DFT results

crystal  space group  theory  remark  result
AlScSi  #139  hybrid DFT (HSE06)  doubtful: it includes the strain energy of another functional's geometry  energy of formation -0.61 eV per atom
GaGeLa2Zn2  #187  hybrid DFT (HSE06)  -  density of states within about 0.2 eV of the Fermi level 0.761 states/eV per atom